With DFT (PBEsol), we obtain for Zr2TaNbN4 [#187] (+1.5% biaxial strain in the (11-20) plane) a density of states within about 0.2 eV of the Fermi level of 0.358 states/eV per atom, an energy relative to the unstrained cell of 9.307 meV/atom and a mean in-plane stress, positive in tension of 8.948 GPa.